DFT results

hexagonal molybdenum phosphide(112̄0) surface, 8.0 Å thick film; DFT (PBE) (remark: doubtful: it includes the strain energy of another functional's geometry); surface energy: 2.43 J/m2
GeSiCSn(112̄0) surface (R3m), 11.2 Å thick film; BLYP (remark: doubtful: it includes the strain energy of another functional's geometry); surface energy: 0.87 J/m2